According to LAK on r2SCAN geometries, an O atom (bonded to 1 Ga and 2 Zn; 3.79 Å from the defect) at interstitial H (charge -1; as a hydroxyl; nearest metals Zn at 2.5 Å, In at 2.6 Å, Zn at 2.6 Å, In at 3.0 Å and Zn at 3.0 Å) in amorphous InGaZnO4 of low density (4.75 g/cm³) (remark: such values missed their lab check; a learned potential made the glass; it may ionize in a larger cell; metals trap two of the electrons, and in HSE06 such forms are almost never as stable as charge +1; the sign means little, as η is near 1) has a ¹⁷O quadrupolar coupling constant C_Q of 2.70 MHz. According to r2SCAN+rVV10, the reaction OH* + Hhfac → hfac* + H2O (Hhfac = hexafluoroacetylacetone (enol)) on methylated amorphous SiO2 with 2.8 Si-CH3/nm² and 1.4 OH/nm² (model of SiOCH) (1.45 nm² cell) (remark: this method missed its lab check on barriers; one patch of a glass that a learned potential made; the slab may have a lower form) has an activation energy from the adsorbed state of 1.11 eV and a transition-state energy referenced to the reactants at infinite separation of 0.25 eV.